Computed values

tetragonal Rh3Ni3Ru2Al8 [P4/mmm], P4/mmm order with 83% unlike pairs; DFT-HSE06 (remark: doubtful: it includes the strain energy of another functional's geometry); E − E(P4/mmm order, 50% unlike pairs) 24.44 meV per atom